First-principles data

Si(111), with one H on each top Si atom, reaction Si-H* + SiH(NMe2)3 → Si-SiH(NMe2)2* + HNMe2 (ligand exchange on a hydrogen-ended surface), 1.15 nm² cell | r2SCAN+rVV10 | ΔE_ZPE for reactant adsorption before reaction 0.01 eV | ZPE(separated products) − ZPE(separated reactants) 0.06 eV